DFT results

According to HSE06, Pd8In2Te (P4/mmm) has a calculated band gap of 0.00 eV.